Simulation summary

Task: estimate the MACE-MPA-0 (machine-learned potential) result for RuIrO4 (Cmmm) (remark: without LO-TO splitting).
Answer: highest optical phonon frequency at Γ 633 cm⁻¹

Q: What does PBEsol give for RuPd2Ni3Si3 (Amm2, No. 38)?
A: The volume is 12.2 Å^3/atom.

Experiment gives Ni (Fm-3m) a saturation moment per atom of 0.62 μB (0 K).
Q: What does r2SCAN give for fcc Ni?
A: The magnetic moment is 0.72 μB/atom.

Q: What does Stillinger-Weber (force field) give for Cd3ZnTe4 (P-43m, No. 215)?
A: The volume is 32.5 Å^3/atom.